Compound; Symmetry; System; Theory; CBM depth below vacuum [eV]
SrAgVTe3; P21/m; (010) surface, 8.4 Å film; DFT-r2SCAN; 4.35
Tl₄InI₅; -; (010)-oriented film, about 10 Å thick, with Na for the outermost In; DFT-HSE06; 2.68
Sc₂CrF₈; C2/m, monoclinic; (1 1 0) face, 5.1 Å film; PBEsol+U; 4.05
Pb4CdTe5; -; (100) film, about 8 Å thick ({322} on the underlying cubic axes), with Se for the outermost Te; WC; 4.08